Computed values

bare β-Si3N4 (10-10) surface, Cl atom (in Cl2Hf; bonded to Hf, and to Si of the surface) of reacted HfCl4 (split into Cl2Hf (on N and Si) and 2 × Cl (on Si)), coverage 0.76 × 10¹⁴ cm⁻²; r²SCAN+rVV10 (remark: other products may be lower); chlorine–hafnium bond length: 2.73 Å; length of the Cl-Si bond to the substrate: 2.21 Å; height above the topmost non-hydrogen atom of the adsorbate-free surface: 2.4 Å
the aqueous cleavage of the Si-O bond of SiH-O at a corner of the cage Si4O6, whose other corners bear H (a cluster model of hydrogen silsesquioxane) by OH⁻, 3 further explicit waters, etchant at 1 mol/L, associative path; PBE0-D3(BJ)/SMD//B3LYP-D4 (remark: this method missed its lab check; no saddle was found, so a constrained structure stands in for it); Gibbs free energy of the first transition state (Si-O bond formation) relative to the separated reactants at 25 °C: 44.9 kJ/mol
antimony-doped SiGe (F-43m) with a dopant concentration of 8.7×10²⁰ atoms/cm³ (3.7% of the germanium replaced), periodically doped ordered alloy, neutral impurities, r2SCAN cell parameters from before doping, excluding SOC; LAK on r²SCAN geometries (remark: the same calculation in HSE06 missed its lab check); Fermi level position above the VBM: 1.348 eV; electron optical effective mass: 0.387 mₑ; unscreened free-carrier plasma energy: 1.76 eV
process PtCl2(CO)(g) + e⁻ → PtCl(CO)(g) + Cl⁺(g) + 2e⁻; B2GP-PLYP-D3(BJ)//ωB97X-D3(BJ) (remark: not checked against measurements); thermochemical reaction threshold ΔE(0 K): 15.42 eV
amorphous In-Ga-Zn-O (In:Ga:Zn = 4:1:1), Ga atom (bonded to 4 O; to 5 O without the defect; 2.37 Å from the defect) at an O vacancy holding two H (charge +2; as one H on metal and a hydroxyl; the missing O was bonded to 2 In, 1 Ga and 1 Zn; nearest metals In at 1.6 Å, Ga at 2.4 Å, In at 2.5 Å, Zn at 2.8 Å and In at 3.7 Å); HSE06 on r²SCAN geometries (remark: such values missed their lab check; a learned potential made the glass); ⁷¹Ga quadrupolar coupling constant C_Q: -11.5 MHz
diamond cubic Si in Fd-3m, interstitial H next to interstitial O, net spin 0 μB at charge +1 and 1 μB at charge 0; DFT-HSE06 (remark: one charge is never the lowest (negative U)); (+1/0) charge transition level above the VBM: 0.97 eV; (+1/0) charge transition level below the CBM: 0.17 eV
thermal ALD of Rh on Rh(111) from Rh(EtCp)(CO)2, then O3, then H2, doses: 10 Pa for 2 s then 100 Pa for 10 s then 100 Pa for 10 s, with 5 s purges; a mean-field microkinetic model on rev-vdW-DF2 (worse than guessing on published processes) (remark: this model missed its lab check; depends on steps whose barriers are unknown; the model has no sink for the precursor's carbon, so any that stays limits growth; by-products leave only because the model's crowding weakens their binding; self-limited growth); net Rh loading per cycle at T = 200 °C: 3.3 atoms/nm²; net Rh loading per cycle at T = 300 °C: 3.9 atoms/nm²; net Rh loading per cycle at T = 400 °C: 5.1 atoms/nm²
the gas-phase reaction AuMe(C2H4) → AuMe + C2H4; PBE0-D3(BJ); d_reactant(Au-C), leaving ligand: 2.220 Å; summed Wiberg-Mayer bond order to the departing ligand: 0.65; net charge on the dissociating ligand in the undissociated reactant from Bader analysis: 0.10 e; unrelaxed electronic dissociation energy: 137 kJ/mol